{"formula": "gaseous SnF2Br2", "case": "name: dibromodifluorotin", "xc": "ωB97X-D3(BJ)", "tin–fluorine distance (centre to ligand) [angstrom]": 1.892, "tin–bromine distance (centre to ligand) [angstrom]": 2.402, "angle subtended at Sn by two Br atoms [deg]": 115, "angle between the Sn–Br and Sn–F bonds [deg]": 109, "angle subtended at Sn by two F atoms [deg]": 105}